Crystal & Space group & Case & Theory & Remark & Result \\
\hline
Rh$_{2}$Te$_{3}$(01$\bar{1}$2) surface & R$\bar{3}$c & - & RPBE & on (01−12), next to Rh and Te & E$_{a}$(H$_{2}$(g) dissociative adsorption, RPBE) 1.30 eV; E$_{TS}$ for H$_{2}$ dissociation in RPBE 1.30 eV; final-state energy E$_{FS}$ for H$_{2}$ dissociation (adjacent fragments, RPBE) 0.77 eV \\
Hf$_{2}$VMoSi$_{2}$ & P$\bar{4}$m2 & - & r2SCAN & - & calculated density 9.56 g cm⁻³; energy relative to the most stable decomposition products 17 meV atom⁻¹; cohesive energy E$_{c}$ 6.14 eV/atom; electronic density of states at the Fermi level N(E$_{F}$) 0.32 per eV per atom \\
K$_{4}$Mo$_{2}$O$_{6}$S$_{2}$·3H$_{2}$O & C2/c & - & r2SCAN & - & calculated density 2.48 g cm⁻³; energy relative to the most stable decomposition products -1 meV atom⁻¹; cohesive energy E$_{c}$ 4.24 eV/atom \\
HoErFeB6 & Pbam & (041) surface, no spin & r2SCAN+rVV10 & - & γ$_{surf}$ 2.67 J/m2 \\
Pt$_{2}$SnBi(001) surface & Pmmn & sites: 1 & RPA, on RPBE's structures & - & RPA adsorption energy of H -0.08 eV \\
Eu$_{3}$IrC$_{4}$ & C2/m & - & r2SCAN+rVV10 & - & shear modulus 29 GPa; modulus of elasticity 77 GPa \\
BaPb2O3 & P-3 & - & r2SCAN, over all directions & - & electron effective mass 2.00 m_0 \\
Bi$_{2}$Mg$_{3}$O$_{6}$ & C2/m & - & r2SCAN & - & magnetic moment 0.00 Bohr magnetons per atom \\